First-principles data

Q: What does binary-encounter-Bethe (BEB) theory on Hartree-Fock orbitals with an ωB97M-V threshold give for gaseous TiCl(NH3) (name: amminechlorotitanium) (remark: not checked against measurements; Hartree-Fock's electronic state may differ from DFT's; a ground state's spin is unsure)?
A: The peak total electron-impact ionisation cross-section is 11.0 Å² and the electron energy E_max at peak ionization cross section is 66 eV.

Task: estimate the transition-state theory with Eckart tunneling on PW6B95-D3(BJ)//ωB97X-D3(BJ) result for the gas-phase ligand exchange SiH3N(CH3)2 + Al(C2H5)3 → SiH2(CH2CH3)(N(CH3)2) + AlH(C2H5)2 (remark: not checked against measurements).
Answer: base-10 logarithm of the limiting high-pressure rate constant k_∞ in cm³ molecule⁻¹ s⁻¹ at 100 °C -21.8, base-10 logarithm of the limiting high-pressure rate constant k_∞ in cm³ molecule⁻¹ s⁻¹ at 200 °C -20.7, base-10 logarithm of the limiting high-pressure rate constant k_∞ in cm³ molecule⁻¹ s⁻¹ at 300 °C -20.0 and base-10 logarithm of the limiting high-pressure rate constant k_∞ in cm³ molecule⁻¹ s⁻¹ at 400 °C -19.4

Task: estimate the LDA on r2SCAN+rVV10 geometries result for a ferroelectric Pca2_1 Hf₀.₅Zr₀.₅O₂(001) film sandwiched between Mo(110) electrodes under short-circuit conditions (film thickness 8 cation layers, ordered cations, bcc Mo constrained to the film's in-plane lattice, abrupt junctions, one domain, P vs. cubic fluorite, top interface fully La-substituted in its last cation plane and deficient by 1/2 O per cation of that plane, P towards the substituted interface) (remark: not checked against measurements).
Answer: out-of-plane E-field in the film (negative if depolarizing) -0.4 MV/cm

Q: What does PBEsol ΔSCF on r2SCAN+rVV10 geometries give for a C atom (bonded to 2 C and N, and to Mo of the surface) of intact adsorbed aniline on bare Mo(110) slab (surface coverage 0.89 nm⁻²) (remark: not checked against measurements)?
A: The core-level C 1s binding-energy shift (relative to C bonded to N and 2 C in gaseous aniline, after adding the adsorbate-free surface's work function) is -0.73 eV.